- Si:P (40 nm, 4.6×10²⁰ cm⁻³) on Si:In (1×10¹⁸ cm⁻³) annealed for 0.0013 s at 1125 °C: VASP (r²SCAN) with the Fermi model sheet resistance 147 Ω/sq, active dopant concentration at zero depth 23.0 10¹⁹ cm⁻³
- Si:P (20 nm, 1×10²¹ cm⁻³) on Si:B (5×10¹⁸ cm⁻³) annealed 0.001 s at 1180 °C: our DFT code (PBEsol) sheet resistance 244 Ω/sq, active dopant concentration at zero depth 35.4 10¹⁹ cm⁻³